Simulation summary

An Al atom (in C4H9AlO; bonded to O and C, and to 2 O of the surface) of the adsorbed product of the step O-AlMe(OiPr)* + H → O-Al(OiPr)(CH2)* + H2 (earlier: AlMe2(OiPr) monomer binds at O-H and loses Me as CH4) on OH-terminated α-cristobalite SiO2(101) bearing 4.9 single Si–OH groups per square nanometer (surface concentration Γ = 0.61 nm⁻²) was studied in r²SCAN+rVV10 (remark: the product may have lower forms), where its internuclear distance of the aluminum-oxygen bond equals 1.73 Å, its internuclear distance of the aluminum-carbon bond equals 1.93 Å, its minimum adsorbate–substrate bond length d(Al–O) equals 1.72 Å, its longest adsorbate–surface Al–O bond equals 1.98 Å and its vertical distance above the highest heavy atom of the adsorbate-free surface equals 0.9 Å.
An O atom (bonded to C, and to Zn of the surface) of intact adsorbed CO2 on bare amorphous InGaZnO4 (coverage 0.86 per nm²) was studied in r²SCAN on r²SCAN+rVV10 geometries (remark: one small patch, and a learned potential made the glass; a bond of the surface opens), where its O Bader charge (ground state) equals -1.24 e, its Bader charge of O with the core hole (hole charge included) equals -0.71 e and its increase in the adsorbate's Bader electron population with the core hole (an overestimate of the charge transfer) equals 0.37.
HN(CH3)2 on MnP-type RhSi(011), Si-terminated, in the b < a < c axis setting was studied in detailed balance with unit sticking on optB88-vdW//rev-vdW-DF2 (remark: the same calculation in rev-vdW-DF2 missed its lab check on binding energies), where its log10 k_des(200 °C) in s⁻¹ equals 0.8, its log10 k_des(300 °C) in s⁻¹ equals 3.5 and its log10 k_des(400 °C) in s⁻¹ equals 5.4.
Within r²SCAN+rVV10, a surface Mo atom (bonded to O and 10 Mo, and to N of the adsorbate; 1.2 Å below the adsorbate-free surface's top heavy atom) beside adsorbed atomic N on O-covered Mo(110) (0.50 ML, threefold sites, 2×1) (surface concentration Γ = 0.89 nm⁻²) is found to have an internuclear distance of the molybdenum-oxygen bond of 2.07 Å, a lower end of the Mo–Mo bond-length range of 2.66 Å, a length of the longest molybdenum–molybdenum bond of 3.25 Å and a molybdenum–nitrogen bond distance to the adsorbate of 2.16 Å.
an unsupported 12-cation-layer Hf0.5Zr0.5O2 (100) slab cleaved from the antipolar Pbca phase (Miller indices referred to a 10.0 × 5.2 × 5.1 Å cell, alternating Hf and Zr planes, clean surface) was studied in r²SCAN+rVV10 (remark: not checked against measurements), where its surface energy σ (mean of both faces) equals 2.23 J m⁻², its energy above the bulk monoclinic (P21/c) polymorph equals 329.7 meV per cation, its parent-crystal ΔE vs. bulk monoclinic (P21/c) equals 21.6 meV per cation and its magnitude of the vacuum-level offset between the two faces equals 0.00 eV.
The reaction Ru(chd)(CO)3 → RuC9H8O3(NH2)* (in which the surface's Si-N bond parts, with what it took from the surface in brackets; Ru(chd)(CO)3 = tricarbonyl(1,3-cyclohexadiene)ruthenium) at a full inhibitor layer of acetylacetone (enol) (bound by Hacac + NH2* → C5H7O2* + NH3; 3.4 per nm²), less one molecule per cell, on a-Si3N4 with 4.3 NH2/nm² and 4.3 NH/nm² (1.16 nm² surface unit cell) was studied in r²SCAN+rVV10 (remark: not checked against measurements; its edge-sharing tetrahedra may be unusually reactive; one patch of a glass that a learned potential made; the slab has a lower form), where its E(adsorbed products) − E(separated reactants) equals 0.29 eV.
Within B3LYP-D4/C-PCM, the second intermediate in the aqueous cleavage of the Ge-O bond of Ge(OH)2F-OGe(OH)3 (a cluster model of GeO2) by HCl (3 further explicit waters, etchant at 1 mol/L, its parts already together, associative path; at this point: adduct) is found to have a Ge–O distance to the leaving group of 1.987 Å, a Ge–Cl bond distance (new bond) of 2.185 Å and a ∠(new bond, bond to LG) of 90 deg.
Within r2SCAN, Br_i diffusion in silicon-I (path: the lowest for long-range travel, charge +1) (remark: a change of spin could lower the barrier; a rival form or path lies close; this method missed its lab check) is found to have a lowest principal value of the elastic dipole difference, saddle point minus orientation-averaged ground state (positive = expansive) of -4.8 eV, an intermediate principal value of the saddle-point elastic dipole tensor relative to the orientation-averaged ground state (positive = expansive) of 2.8 eV and a largest principal value of the saddle-point elastic dipole tensor relative to the orientationally averaged ground-state dipole tensor (positive for lattice expansion) of 7.8 eV.
Within rev-vdW-DF2, Ir(111) with adsorbed WOCl4 and no other surface species or termination layer (coverage 0.98 per nm², reacted: split into WOCl3 (on Ir) and Cl (on Ir), 1 W-Cl bond opened) (remark: the same calculation in r2SCAN+rVV10 missed its lab check; other products may be lower) is found to have an adsorption energy of the reacted state relative to the gas-phase molecule (negative if exothermic) of -2.71 eV.
Within LAK with a full core hole on r²SCAN geometries, an O atom (neighbours Ga at 1.78 Å (which has 4 O), Ga at 1.85 Å (4 O), In at 2.16 Å (6 O); 2.92 Å from the defect) at an O vacancy (charge +2; the missing O was bonded to 1 In and 2 Ga; nearest metals Ga at 2.6 Å, In at 2.7 Å, Ga at 2.8 Å, Zn at 3.3 Å and Ga at 3.3 Å) in amorphous In-Ga-Zn oxide (In:Ga:Zn = 2:1:2) (remark: such values missed their lab check; a learned potential made the glass) is found to have a shift in the O K-edge absorption threshold with respect to the same atom without the defect of -0.60 eV and a change in oxygen K-edge X-ray absorption centroid energy from that of the same atom without the defect of -0.17 eV.
the decomposition of chemisorbed or physisorbed CH3NC(CH3)NCH2 to surface-bound CH3NC(CH3)NCH and H on Al/Co-terminated CoAl(110) was studied in harmonic transition-state theory on optB88-vdW//rev-vdW-DF2 (remark: the same calculation in rev-vdW-DF2 missed its lab check on barriers), where its log10(k1/s⁻¹), forward step, T = 200 °C equals 12.6, its log10(k1/s⁻¹), forward step, T = 300 °C equals 13.0, its log10(k1/s⁻¹), forward step, T = 400 °C equals 13.1, its 300 °C reverse rate constant per site at unit coverages, log10(k/s⁻¹) equals 7.1 and its log10 of the reactive sticking coefficient at 300 °C equals 0.0.
Substitutional arsenic on the nitrogen site in w-aluminum nitride (charge +3, spin 1/2, about C1 symmetry, nucleus: Al with 4 N at 1.86 to 1.91 Å, 4.96 Å from the atom with the most spin) was studied in HSE06 (remark: the isotropic part lacks core polarization), where its isotropic hyperfine parameter a for ²⁷Al equals 8.27 MHz and its ²⁷Al dipolar hyperfine coupling b (A∥ = a_iso + 2b) equals 2.01 MHz.
The reaction Ru(EtCp)2 → Ru(EtCp)* + EtCp* (Ru(EtCp)2 = bis(ethylcyclopentadienyl)ruthenium) on hydroxylated m-ZrO2(-111) with 4.5 bridging OH/nm² (A = 1.33 nm², P = 10 Pa) was studied in transition-state theory on optB88-vdW//r²SCAN+rVV10 (remark: r2SCAN+rVV10 missed its lab check on sticking probabilities; the product can fall back, so it assumes a further step that takes 1 s; the saddle may be that of another motion; with estimated vibrations), where its log10 of the site-normalized net reaction rate in s⁻¹ at 150 °C, with competing channels neglected equals -23.5, its log10 of the site-normalized net reaction rate in s⁻¹ at 250 °C, with competing channels neglected equals -21.8, its log10 of the site-normalized net reaction rate in s⁻¹ at 350 °C, with competing channels neglected equals -20.7 and its log10 of the site-normalized net reaction rate in s⁻¹ at 450 °C, with competing channels neglected equals -19.9.
A Ti atom (bonded to 4 Br, and to 3 O of the surface) of intact adsorbed TiBr4 on hydroxylated α-Al2O3(0001) surface with 15.3 bridging OH groups per nm² (surface concentration Γ = 0.73 nm⁻²) was studied in r²SCAN on r²SCAN+rVV10 geometries (remark: less sure, as electrons probably drifted into a level that the hole pulls down), where its Bader charge of Ti with the core hole (hole charge included) equals 1.74 e and its increase in the adsorbate's Bader electron population with the core hole (an overestimate of the charge transfer) equals 0.42.
the reaction chd* → cyclo[CH2CHCHCHCHCH]* + H* on Ru(0001) precovered with 9.8 O per nm² (1.02 nm² cell, chd: 1,3-cyclohexadiene) was studied in RPBE//rev-vdW-DF2 (remark: an adsorbed state may be short-lived), where its reverse reaction barrier with respect to separately adsorbed products equals 0.57 eV.
Within r2SCAN, titanium (space group P6_3/mmc) (shear plane (0001), shear direction [2-1-10], remaining stresses zero) (remark: in r2SCAN the structure is unstable, or nearly so, even before it's strained) is found to have a deformation energy (1.4% strain in shear) of 0.6 meV atom⁻¹, a deformation energy (3.5% strain in shear) of 3.5 meV atom⁻¹, a deformation energy (7% strain in shear) of 13.6 meV atom⁻¹, a deformation energy (10.5% strain in shear) of 29.3 meV atom⁻¹, a deformation energy (14% strain in shear) of 49.4 meV atom⁻¹ and a deformation energy (17.5% strain in shear) of 72.1 meV atom⁻¹.
Within HSE06, N on O's site in amorphous In-Ga-Zn oxide (In:Ga:Zn = 5:1:6) (at an O site originally bonded to Zn at 1.99 Å, In at 2.05 Å, Zn at 2.12 Å, In at 2.31 Å) (remark: a learned potential made the glass; not checked against measurements, and a related check on crystals missed; one site in one model) is found to have a ΔE for filling V_O with ½N2 (q = 0 → -1, EF = E_CBM, negative if favorable) of 1.42 eV and a ΔE for filling V_O with ½N2 (q = +2 → -1, EF = E_CBM, negative if favorable) of 0.95 eV.
the polar Pca2₁ phase of HfO2 with 6.25 cat.% Gd and compensating vacancies on 1.56% of O sites ((111) film, -3% biaxial strain, one Hf30Gd2O63 SQS) was studied in r²SCAN+rVV10, where its mass density equals 10.667 g/cc and its effective polar optical phonon frequency equals 315 1/cm.
TiCl4 adsorbed on bare C54-TiSi2(001) (coverage 0.64 per nm², reacted: split into TiCl3 (on Si and Ti) and Cl (on Ti), 1 Ti-Cl bond opened) was studied in r²SCAN+rVV10 (remark: the thin slab distorts; the surface is metastable, as it has a lower form), where its q_Bader(adsorbate), summed over its original atoms equals -1.27 e and its adsorption-induced work function change equals 0.51 eV.
Within RPBE//rev-vdW-DF2, V8O (space group P42/mnm) (remark: not checked against measurements; open d shells are described poorly without a U) is found to have a formation energy per atom of -0.44 eV/atom.
Within CCSD(T)//ωB97X-D3(BJ), dissociative electron attachment to gas-phase Ru(allyl) yielding allyl⁻ and Ru (remark: not checked against measurements; some of this molecule's thresholds have a large triples correction; an atom's spin-orbit lowering may be too small) is found to have an Eth (thermochemical, 0 K) of 2.35 eV.
Within transition-state theory on rev-vdW-DF2//r²SCAN+rVV10, the etch step NF3(g) → F (on 1 Al) + 2 F (each on 2 Al) + N (on 2 Al and 2 Ni) (NF3 breaking its N-F bond) on bare NiAl(110) surface (surface unit cell of 0.92 nm²) (remark: not checked against measurements) is found to have a log10 of the rate per vacant site in s⁻¹ for barrier crossing from the gas phase, 1 Torr and 25 °C of 0.1, a log10 of the rate per vacant site in s⁻¹ for barrier crossing from the gas phase, 1 Torr and 250 °C of 1.0, a log10 of the rate per vacant site in s⁻¹ for barrier crossing from the gas phase, 1 Torr and 600 °C of 1.7 and a log10 of the first-order rate constant in s⁻¹ for reaction of the adsorbed reactant at 25 °C of 8.8.
Substitutional bromine on the oxygen site in m-hafnium oxide (O site type: 3 × Hf at mean 2.08 Å, spin polarization 0 μB at q = +5 and 1 μB at q = +4) was studied in HSE06 (remark: it has rearranged away from the named sites; one charge is never the lowest (negative U); an unsure charge correction; the host also self-traps holes; from an extrapolated curve; such barriers missed their lab check, and real ones can be far lower), where its Marcus barrier for valence-band hole capture by the +4 charge state equals 0.36 eV.
gaseous TaCl5(C2H4) (name: pentachloro(ethylene)tantalum) was studied in PBE0-D3(BJ)//ωB97X-D3(BJ) (remark: not checked against measurements), where its first vertical ionization energy equals 10.29 eV, its IP_ad (cation rearranges during geometry optimization) equals 9.11 eV, its vertical electron affinity equals 2.22 eV, its EA_adiab equals 2.71 eV and its anion vertical detachment energy equals 3.32 eV.